r²SCAN predicts that NbSiC$_{2}$ in Pmn2$_{1}$ has a cell volume per atom of 12.2 Å³/atom.

r2SCAN+D3(BJ) predicts that a neutral vacant Y site in MgY$_{2}$ScC in P4/mmm (30 atoms/cell) has a N(E) within ~0.4 eV of E$_{F}$ of 0.856 states/eV per atom.

r²SCAN gives a Si-for-Ge substitution in skutterudite SrPt$_{4}$Ge$_{12}$ (1 of 24 replaced) a N(E) within ~0.4 eV of E$_{F}$ of 0.474 states/eV per atom.

r²SCAN gives La$_{2}$AgGa$_{10}$ in C2/m a lattice constant a of 6.360 Å, a unit-cell parameter b of 6.363 Å and a unit-cell parameter c of 13.23 Å.

HSE06 predicts that a (100)-oriented perovskite LuGaO$_{3}$ surface (8.3 Å thick film) has a surface energy γ of 1.39 J m⁻².

PBEsol gives YPtSn in P-62m an elastic stiffness constant C$_{33}$ of 162.4 GPa, an elastic stiffness constant C$_{44}$ of 69.14 GPa, a ν$_{H}$ of 0.289, an aggregate compressional wave velocity V$_{P}$ of 4.365 km s⁻¹, a transverse acoustic velocity v$_{T}$ in polycrystalline form of 2.377 km s⁻¹ and a Debye temperature (elastic) of 285.6 K.

LDA predicts that neutral antisite Ca on the Pb sublattice in CaPb$_{4}$S$_{5}$ in I4/m (relative to the pure elements, supercell of 40 atoms) has an E$_{form}$ of -3.42 eV.

r²SCAN gives Al substituting for Zn in RuZn4 in I4/m (1 in 20) a lattice constant a of 6.314 Å, a unit-cell parameter c of 3.424 Å, a mean distance between the dopant and its 12 nearest neighbours of 2.704 Å and an atomic volume change ΔΩ/Ω$_{0}$ of 0.170 %.

LDA gives Sc5Se4S in I4/m (remark: doubtful: it includes the strain energy of another functional's geometry) a ΔE$_{f}$ of -1.81 eV atom⁻¹.

r2SCAN+SOC gives Cu$_{3}$AuAg$_{2}$In$_{4}$Sn$_{2}$ in Fmm2 a computed E$_{gap}$ of 0.00 eV.

HSE06 gives a neutral vacant Pd site (next to 2 Au, 8 Pd and 2 Sn) in Pd$_{8}$AuSn$_{2}$ in Immm (33 atoms/cell) a N(E) within ~0.4 eV of E$_{F}$ of 0.283 states/eV per atom.

OFR2 gives LaFeCoB2 in I-4m2 a computed E$_{gap}$ of 0.00 eV.

HSE06 gives the (100) surface of CsNaHgTe2 in I-4m2 (9.5 Å film) a computed E$_{gap}$ of 1.43 eV.

HSE06 gives the (11-20) surface of La2CoMnO6 in R-3 (10.9 Å film) a valence band maximum below the vacuum level of 5.98 eV.

rev-vdW-DF2 predicts that a neutral Se-on-Pt antisite (site 3 of 3) in SnPt3Se8 in P2/m (24-atom cell) has a computed E$_{LUMO}$ − E$_{HOMO}$ of 0.000 eV.

BEEF-vdW gives Ru$_{2}$CuAl$_{3}$ in Cmmm a cell volume per atom of 13.5 Å³/atom.

HSE12+SOC gives a (100)-oriented CaAu$_{2}$Si$_{2}$ surface in I4/mmm (10.8 Å thick film) a WF of 4.38 eV.

HSE12s predicts that As substituting for Te (next to 1 Sn, 1 Ti and 1 Zr) in Zr2TiSnTe8 in P2/m (1 in 16) has a N(E) within ~0.4 eV of E$_{F}$ of 0.348 states/eV per atom.

PBEsol predicts that Sc2AlB3N6 in P31m has a relative permittivity ε$_{r}$ (electronic contribution, averaged over directions) of 6.729, a zero-frequency electronic refractive index (directional average) of 2.594 and a linear birefringence (e-ray index minus o-ray index) of -0.115.

PBEsol predicts that Y$_{4}$BSe$_{2}$S in Cmmm has a N(E) within ~0.4 eV of E$_{F}$ of 0.309 states/eV per atom, a Hill-averaged shear modulus G$_{H}$ of 55.13 GPa, a Hill Young's modulus E$_{H}$ of 136.2 GPa, an enthalpy of mixing ΔH$_{mix}$ from the Cmmm end members Y$_{4}$BSe$_{3}$ and Y$_{4}$BS$_{3}$ of 45.16 meV/atom, a ν$_{H}$ of 0.235 and an aggregate compressional wave velocity V$_{P}$ of 5.455 km s⁻¹.

AM05 predicts that SrHOBr in C2/m has a computed width of the largest electronic gap close to E$_{F}$ of 4.465 eV and a computed E$_{LUMO}$ − E$_{HOMO}$ of 4.465 eV.

HSE06 predicts that Hf$_{3}$Ti$_{2}$C$_{2}$N$_{3}$ in Imm2 has a N(E) within ~0.4 eV of E$_{F}$ of 0.247 states/eV per atom.

r2SCAN+D3(BJ) predicts that a sheet of Pt3TeS5 in Cm (2 layers) has a cleavage energy of 0.48 J m⁻².

PBEsol gives a (010)-oriented CoPt$_{3}$Ni$_{3}$ surface in Imm2 (5.4 Å thick film) a mean distance to the closest neighbouring atom of 2.484 Å, a film thickness (nucleus to nucleus) of 3.733 Å and a minimum interatomic distance of 2.367 Å.

MACE-MPA-0 (machine-learned potential) gives Li substituting for Ag (next to 3 Ag, 12 Au and 1 Sr) in SrAu8Ag3 in Cm (1 in 9) a substitutional energy of -1.02 eV.

HISS gives Zr$_{2}$TaMoC$_{4}$ in R3m a computed E$_{gap}$ of 0.00 eV.

r²SCAN predicts that a neutral Be-on-Li antisite in LiBeAs in P63mc (72-atom cell) has a net μ$_{spin}$ per cell of 1 μB and a maximum site-projected spin moment of 0.228 μB.

HISS gives Sc$_{4}$AsTe$_{4}$ in I4/m a cell volume per atom of 26.6 Å³/atom.

r2SCAN+SOC gives Sc$_{3}$Ir$_{2}$Zn in P4/mmm (remark: doubtful) a N(E) within ~0.2 eV of E$_{F}$ of 0.279 states/eV per atom.

HSE06 gives a 2D sheet of MnSnSe$_{4}$ in P2/m (2 layers thick) a maximum site-projected spin moment of 3.760 μB.

r2SCAN+SOC predicts that a (110)-oriented MgYPt$_{2}$ surface in Fm-3m (9.4 Å thick film) has a computed E$_{gap}$ of 0.00 eV.

r2SCAN+D3(BJ) predicts that AsOF in P2$_{1}$/c (remark: doubtful) has a lattice constant a of 4.979 Å and a unit-cell parameter c of 9.246 Å.